Calculated properties

According to r²SCAN+rVV10, non-crystalline Ta16.1Ti9.8Al5.7O68.4 (remark: a learned potential made the glass) has a mass density of 5.932 g/cc, a Young's modulus of 96.355 GPa, a mean number of nearest neighbours around a cation of 5.283, an average bond distance of 1.918 Å and a formation energy of -3.121 eV per atom. At the r²SCAN with HSE06's shift level, non-crystalline GeTe (atomic ratio Ge:Te = 24:76) (remark: a learned potential made the glass) shows an index of refraction (n) for 1550 nm light of 4.216. At the r²SCAN+rVV10 level, non-crystalline Si19.5Al16.6O63.9 (remark: a learned potential made the glass; this method failed its lab check; its conductivities tend to be low) shows an Allen-Feldman thermal conductivity at 100 K of 0.453 W m-1 K-1, an Allen-Feldman thermal conductivity at 150 K of 0.658 W m-1 K-1, an Allen-Feldman thermal conductivity at 200 K of 0.807 W m-1 K-1, an Allen-Feldman thermal conductivity at 250 K of 0.916 W m-1 K-1, an Allen-Feldman thermal conductivity at 400 K of 1.11 W m-1 K-1 and an Allen-Feldman thermal conductivity at 500 K of 1.17 W m-1 K-1. At the HSE06 hybrid DFT level, Nb on Zr's site in amorphous Zr2Al2O7 (remark: this method failed its lab check; a learned potential made the glass) shows a standard deviation of the thermodynamic transition level ε(+1/0) with respect to the VBM, over sites of 0.22 eV and a standard deviation of the thermodynamic transition level ε(0/-1) with respect to the VBM, over sites of 0.28 eV.